First-principles data

Crystal	Case	Theory	Remark	Base-10 logarithm of the reaction probability per incident gas molecule at 300 °C, if not blocked by the layer
N₂H₄(ads) → NH₂NH(ads) + H(ads) on Ir(211) at a NH precoverage of 9.1 nm⁻²	A = 1.09 nm²	harmonic transition-state theory on RPBE//rev-vdW-DF2	the layer rearranges into a higher form than its reference, and a lower one may exist; any barrier to entering the layer is left out	-11.6